DFT results

* (101)-twinned MnP-type NiSi with Ni replaced by W at the twin boundary, solute coverage 0.99 atoms/nm²: DFT (r2SCAN) (remark: a lower structure may exist) minimum W-Si distance 2.48 Å, minimum W-Ni distance 2.61 Å, net atomic charge of the W solute from Bader analysis 0.27 e, normal expansion relative to the clean grain boundary -0.01 Å
* W replacing Co at the Σ = 5 (310)[001] symmetrical tilt grain boundary in C1 (fluorite) CoSi2, solute coverage 1.12 atoms/nm²: DFT (r2SCAN) (remark: a lower structure may exist; a lower, rearranged form isn't counted) minimum W-Si distance 2.48 Å, minimum W-Co distance 2.77 Å, net atomic charge of the W solute from Bader analysis 0.35 e, normal expansion relative to the clean grain boundary 0.01 Å